With HSE06-D3(BJ)//r2SCAN+rVV10, we obtain for the reaction O-HfCl3* + OH → O-HfCl2(OH)* + Cl (ligand's substitution by a radical; following O-H* + HfCl4 → O-HfCl3* + HCl; the grafted Hf is bonded to one O and one OH of the surface) on OH-terminated α-cristobalite SiO₂(101), 4.9 single SiOH/nm² (1.63 nm² cell) (remark: not checked against measurements; a lower path may exist; the saddle may be that of another motion) a ΔE‡ measured from the infinitely separated reactants of -0.68 eV and an energy barrier of the reverse surface reaction, from adsorbed products of 0.03 eV.
Calculations on the reaction [C5H7O2]* + Hf(OiPr)4 → OiPr* + [C5H7O2]Hf(OiPr)3 (Hf(OiPr)4 = tetraisopropoxohafnium) at a full inhibitor layer of acetylacetone (enol) (bound by Hacac + NH2* → C5H7O2* + NH3; 3.4 per nm²), less one molecule per cell, on amorphous Si3N4 with 4.3 NH2 and 4.3 NH per nm² (1.16 nm² cell) with optB88-vdW//r2SCAN+rVV10 (remark: not checked against measurements; its edge-sharing tetrahedra may be unusually reactive; one patch of a glass that a learned potential made; the slab has a lower form) yield a transition-state level, with the zero of energy at the separated reactants of 1.30 eV, a ΔE_rxn (separated reactants → adsorbed products) of -0.96 eV and a reaction energy from the separated reactants to the separated products of -0.48 eV.
Calculations on the reaction [C5H7O2]* + Ta(NMe2)5 → NMe2* + [C5H7O2]Ta(NMe2)4* (Ta(NMe2)5 = pentakis(dimethylamido)tantalum) at a full inhibitor layer of acetylacetone (enol) (bound by Hacac → C5H7O2* + ½ H2; 2.7 per nm²), less one molecule per cell, on W (110), bare (1.48 nm² cell) with rev-vdW-DF2//r2SCAN+rVV10 (remark: not checked against measurements; from a constrained structure, not a true saddle) yield a transition-state level, with the zero of energy at the separated reactants of 2.47 eV and a barrier height measured from the adsorbed state of 3.37 eV.
Calculations on the reaction Ru(EtCp)2 → C14H17Ru* + H* (by C-H scission; Ru(EtCp)2 = bis(ethylcyclopentadienyl)ruthenium) at a full inhibitor layer of butanal (bound by butanal → C4H7O* + ½ H2; 3.8 per nm²) on Ru (0001), bare (1.57 nm² cell) with rev-vdW-DF2//r2SCAN+rVV10 (remark: not checked against measurements; the inhibitors move aside, over an unknown barrier) yield a transition-state level, with the zero of energy at the separated reactants of 1.01 eV, a barrier height measured from the adsorbed state of 1.71 eV, a change in transition-state energy due to the inhibitor (inhibited − uninhibited, most favorable site on each) of 2.84 eV and a ΔE_rxn (separated reactants → adsorbed products) of 0.43 eV.
Calculations on the reaction O-H* + Hf(MeCp)2Me2 → O-Hf(MeCp)Me2* + MeCpH (Hf(MeCp)2Me2 = dimethylbis(methylcyclopentadienyl)hafnium) on non-crystalline Al₂O₃ with 7.2 surface OH groups per square nanometer (2.22 nm² cell) with optB88-vdW//r2SCAN+rVV10 (remark: r2SCAN+rVV10 missed its lab check on barriers; one patch of a glass that a learned potential made; the slab has a lower form) yield a transition-state level, with the zero of energy at the separated reactants of -0.41 eV.
Calculations on the reaction O-H* + HfCl4 → O-HfCl3* + HCl at a full inhibitor layer of CF3COOH (bound by CF3COOH + OH* → C2O2F3* + H2O; 4.2 per nm²), less one molecule per cell, on non-crystalline HfO₂ with 6.7 surface OH groups per square nanometer (1.19 nm² cell) with ωB97M-V//r2SCAN+rVV10 (remark: not checked against measurements; from a constrained structure, not a true saddle; one patch of a glass that a learned potential made; the products lie above the transition state) yield a transition-state level, with the zero of energy at the separated reactants of -0.04 eV and a change in transition-state energy due to the inhibitor (inhibited − uninhibited, most favorable site on each) of 1.56 eV.